DFT results

We ran HSE on SnAl4O7 [Pmn21] and found that its cell parameter a is 12.70 angstrom, its b-axis length is 5.189 angstrom and its c lattice constant is 5.003 angstrom.
When a neutral Sb-on-In antisite in MnAu7In2Sb2 [I4/mmm] (24-atom cell) is calculated with r²SCAN (remark: not the ground state), the average outward relaxation of the first-neighbor shell around the defect is 0.014 angstrom and the maximum host-atom displacement is 0.037 angstrom.
When Sr2Ta2O7 [C2/m] is calculated with r2SCAN+D3(BJ) (remark: doubtful), the electron effective mass is 2.15 m_0.
When NbW3S6Se2 [Imm2] is calculated with r2SCAN+D3(BJ) (remark: doubtful), the DOS within ~0.4 eV of E<sub>F</sub> is 0.253 states/eV per atom.
We ran r2SCAN+rVV10 on a palladium substitutional on cobalt (site 1 of 2) in Co<sub>2</sub>Fe<sub>13</sub>Ni [P4/mmm, no. 123] (1 in every 4 substituted) and found that its DOS within ~0.4 eV of E<sub>F</sub> is 0.504 states/eV per atom, its spin polarisation near the Fermi level is -46.94 %, its net μ<sub>spin</sub> per cell is 78.97 μ_B and its largest on-site spin moment is 2.962 μ_B.
We ran rVV10 on a neutral selenium-on-sulfur antisite defect in MoNbSSe<sub>3</sub> [Pmm2, no. 25] (24 atoms/cell) and found that its DOS within ~0.4 eV of E<sub>F</sub> is 0.560 states/eV per atom.
We ran HSE12s on BMg<sub>3</sub>N<sub>3</sub> [P4/mmm, no. 123] and found that its calculated smallest direct gap is 1.609 eV.
We ran v2-sregTM on Ti2FeIr2PdGa2 [P-4m2] and found that its DOS within ~0.4 eV of E<sub>F</sub> is 0.419 states/eV per atom.
When As<sub>2</sub>Ga<sub>9</sub>In<sub>15</sub>Se<sub>10</sub>Te<sub>12</sub> [Cm, no. 8] (well-separated dopants) is calculated with DFT-LDA (remark: doubtful: it includes the strain energy of another functional's geometry), the pair association energy (negative favors association) is -0.157 eV.
We ran HSE on a neutral interstitial argon atom in CdGeIn<sub>2</sub>N<sub>4</sub> [I-42m, no. 121] (32 atoms/cell) and found that its calculated widest band gap in the vicinity of the Fermi level is 0.393 eV and its calculated occupied-unoccupied gap is 0.178 eV.
We ran HISS on Sr2MgS3 [P-3m1] and found that its calculated band-gap energy is 3.89 eV.
When a tin substitutional on aluminum in AlCTi<sub>2</sub> MAX phase [P6<sub>3</sub>/mmc, no. 194] (5.56% Sn-doped) is calculated with HSEsol, the DOS within ~0.4 eV of E<sub>F</sub> is 0.269 states/eV per atom.